Calculated properties

## Tl4TiO4 (space group I41/a)
r²SCAN+rVV10 results
rigidity modulus: 5.7 GPa
Young's modulus: 14.7 GPa

## Ag12Te (space group P4/nmm)
r²SCAN+rVV10 results
ρ_calc: 9.84 g/cm3
ΔE vs. competing phases: 33 meV atom⁻¹
cohesive energy: 3.10 eV/atom
DOS at EF: 0.32 per eV per atom